Within evGW0, Li3BN2 [P42/mnm] is found to have a theoretical band-gap energy of 5.91 eV. TlIn18Sb5S36 [No. 6] was studied in HSEsol, where its theoretical band-gap energy equals 1.98 eV. Within DFT-HSE06, bismuth oxide [No. 227] is found to have a theoretical band-gap energy of 3.79 eV. Experiment gives Bi2O3 (α, monoclinic, P21/c) a band gap of 2.8 eV. Within DD-r2SCANH, MgBeC [No. 129] is found to have a theoretical band-gap energy of 2.46 eV. Within DFT-HSE06, Cs2CdO2 [No. 139] is found to have a theoretical band-gap energy of 3.07 eV. Within DFT-HSE06, ZnPSe2S [No. 2] is found to have a theoretical band-gap energy of 3.09 eV. Within DFT-HSE06, Mg8SbP3N12 [No. 8] is found to have a theoretical band-gap energy of 3.90 eV. Within DFT-HSE06, CsIr4GaAl2Ge [No. 129] is found to have a theoretical band-gap energy of 0.00 eV. Within DFT-HSE06, Pb3HfO8 [No. 3] is found to have a theoretical band-gap energy of 1.85 eV. Hg2Ru2O7 pyrochlore was studied in DFT-HSE06, where its theoretical band-gap energy equals 1.09 eV. Within r2SCAN+rVV10, sodium amidoborane [No. 61] is found to have a theoretical band-gap energy of 4.51 eV. Within DFT-r2SCAN, LuHfTaN4 [Pnma] is found to have a theoretical band-gap energy of 0.89 eV.